Simulation summary

With HSE06-D3(BJ)//r2SCAN+rVV10, we obtain for the etch step F2(g) → F (on a further Ge and a further Si) + F (on the site's neighbour Si), with the surface's Ge-Si parted (the first reaction of F2 near the Ge-Si dimer bond of (*Ge)(*Si)(*SiF)GeF) on Si₀.₅Ge₀.₅(100)-2×1 with one F saturating the dangling bond of each dimer atom (at a site with one Ge that starts bonded to F at 1.75, Si at 2.40, Si at 2.47 and Ge at 2.44 Å, 1.22 nm² cell) (remark: its k-points omit Γ, so the gap may be too wide; one random arrangement of the alloy; the saddle may be that of another motion) a calculated Eg of the thin slab at the TS, surface states included of 1.81 eV.

Calculations on the reaction Y-O-H* + SiH(NMe2)3 → Y-O-SiH(NMe2)2* + HNMe2 (next cycle's ligand exchange; following O-H* + YCp3 → O-Y(C5H5)2* + CpH and then O-Y(C5H5)2* + H2O → O-Y(C5H5)(OH)* + CpH and then O-Y(C5H5)(OH)* + H2O → O-Y(OH)2* + CpH; the grafted Y is bonded to three O and one OH of the surface) on α-cristobalite SiO₂(101) at a hydroxyl coverage of 4.9 nm⁻² (one OH per silanol Si) (in-plane supercell area of 1.63 nm²) with HSE06-D3(BJ)//r2SCAN+rVV10 (remark: a surface group had already gained or lost an atom, unlike in the equation; the reference surface relaxed to a lower form; the starting fragment isn't quite the equation's) yield a calculated E_gap (thin slab, incl. surface states, before reaction) of 6.22 eV, an energy of the slab's highest occupied state with respect to vacuum prior to reaction of -7.60 eV, a position of the initial slab's lowest empty electronic state relative to E_vac of -1.38 eV, a calculated thin-slab Eg at the TS including surface states of 3.87 eV, a calculated band gap of the thin slab after the reaction step (surface states included, any gas-phase product removed) of 4.29 eV and a vacuum-aligned highest occupied eigenvalue of the slab in the final state without any gas-phase product of -5.86 eV.

Calculations on the etch step (*Si)2(*SiF)SiF → the surface without it + SiF2(g) (SiF2 leaving, with its neighbour's F; biaxially strained by +2%) on Si(100)-(2×1), with one F on each dimer atom (1.23 nm² cell) with HSE06-D3(BJ)//r2SCAN+rVV10 (remark: for the first to leave a perfect terrace; its k-points omit Γ, so the gap may be too wide) yield a calculated band gap Eg of the thin slab after reaction (surface states included, any gas-phase product removed) of 1.02 eV, a vacuum-aligned highest occupied level of the product slab, free of gaseous products of -6.39 eV and a vacuum-aligned lowest unoccupied level of the product slab, free of gaseous products of -5.36 eV.

Calculations on the reaction AlMe3 → AlMe2* + Me* (dissociative adsorption) on bare Cu2O(111) (in-plane supercell area of 1.24 nm²) with HSE06-D3(BJ)//r2SCAN+rVV10 (remark: the reference surface relaxed to a lower form; the saddle covers only part of the step) yield a calculated thin-slab Eg at the TS including surface states of 2.08 eV.